Calculations on orthorhombic La$_6$Ni$_2$Cu in #71 with r²SCAN yield a La 5d orbital occupancy per atom of 2.3, an occupied La 5d band centre relative to E$_F$ of -1.49 eV, a La 4f orbital occupancy per atom of 0.1, an occupied La 4f band centre relative to E$_F$ of -1.36 eV, a Ni 3d orbital occupancy per atom of 8.8 and an occupied Ni 3d band centre relative to E$_F$ of -2.17 eV. Calculations on C9H16ClCuNO8 in P-1 with r2SCAN+rVV10 yield a C 2p orbital occupancy per atom of 2.5, a band center ε_2p − E$_{VBM}$ of occupied C states of -5.48 eV, an O 2p orbital occupancy per atom of 4.9, a band center ε_2p − E$_{VBM}$ of occupied O states of -4.22 eV, a Cl 3p orbital occupancy per atom of 5.7 and a band center ε_3p − E$_{VBM}$ of occupied Cl states of -1.14 eV.